Calculated properties

crystal & space group & method & result \\
\hline
Ag1 Cu1 Sr1 Zn1 & R3m & r2SCAN meta-GGA & calculated band gap 0.00 eV \\
Cu1 Mo2 Nb1 Ru2 & P4mm & BEEF-vdW & density of states within about 0.2 eV of the Fermi level 1.077 states/eV per atom \\